crystal; space group; case; measured; functional; remark; result
ScI3; R-3; +1.5% biaxial strain in the (0001) plane; -; PET-OMat-S+D3(BJ) (machine-learned potential); -; atomic volume 38.0 Å3/atom
CaCu2Sn2; C2/m, no. 12; -1.5% uniaxial strain along [001], other dimensions held; -; hybrid DFT (HSE06); -; computed band-gap energy 0.00 eV
Hf3S2Se3Te; P3m1; -; -; r²SCAN+D3(BJ); without LO-TO splitting; highest Γ-point phonon frequency 303 cm-1
InGaSSe; P63mc, no. 186; -; -; rVV10; doubtful: the gap is so narrow that the bands may be inverted; hole effective mass (harmonic mean over directions) 0.226 m0
Cd3In2GaP3Se3; Cm, no. 8; +1.6% biaxial strain in the (010) plane, other dimensions held; -; PET-OMat-S (machine-learned potential); -; "ΔE vs. the undeformed cell 5.318 meV/atom; average in-plane stress (tensile positive) 1.894 GPa"
Zn2ZrTi; P4mm, no. 99; -; -; PET-OMAD-S (machine-learned potential); -; "GH 46.35 GPa; VRH Young's modulus 120.4 GPa; elastic tensor component C11 140.9 GPa; elastic tensor component C12 63.26 GPa; elastic tensor component C13 87.10 GPa; elastic tensor component C33 144.4 GPa"
Ga4AsP3; P-43m, no. 215; -; -; PET-OMAD-S (machine-learned potential); -; formation energy referenced to the F-43m phases of GaP and GaAs 4.980 meV/atom
beta-Ga2O3; C2/m; -; smallest direct gap = 4.9 eV (β, ARPES); CAM-B3LYP; -; computed smallest direct gap 7.323 eV
SrYAl4; I-4m2; -; -; hybrid DFT (HSE06); -; min. optical phonon freq. at Γ (imag. as negative) 94.56 cm-1
MgZnSe2; R3m, no. 160; -; -; DFT (PBEsol); -; "min. optical phonon freq. at Γ (imag. as negative) 50.29 cm-1; average ε∞ 6.013; isotropically averaged refractive index n(λ → ∞) 2.452"
Ba4SbTe2Cl; I4/mmm, no. 139; -; -; DFT (r2SCAN); -; atomic volume 42.6 Å3/atom
FeRh2In; P4/mmm, no. 123; -; -; MACE-MPA-0 (machine-learned potential); -; E_form -0.24 eV/atom
Ga5P4Sb; Cm, no. 8; -; -; r²SCAN+SOC; doubtful: it includes the strain energy of another functional's geometry; E_form -0.43 eV/atom
ScRh2Pt; P4/mmm, no. 123; -; -; DFT (PBEsol); -; "elastic tensor component C13 170.5 GPa; elastic tensor component C33 316.8 GPa; elastic tensor component C44 148.0 GPa; Drude ħω_p (rms average over x, y and z) 6.022 eV; ab-plane unscreened plasma frequency 5.927 eV; ħω_p,c 6.207 eV"
BaSrPtSi; R3m, no. 160; -; -; DFT (r2SCAN); -; "electronic DOS in a window of about ±0.2 eV centered on the Fermi energy 0.734 states/eV per atom; average Fermi velocity 3.271 10⁵ m/s; Drude ħω_p (rms average over x, y and z) 2.673 eV; ab-plane unscreened plasma frequency 3.219 eV; ⟨ρλ⟩ (orientational average) 35.33 10⁻¹⁶ Ω m²; ρλ perpendicular to the c-axis 25.28 10⁻¹⁶ Ω m²"
TaNiGe2; P4/mmm, no. 123; -; -; HISS; -; min. optical phonon freq. at Γ (imag. as negative) 84.20 cm-1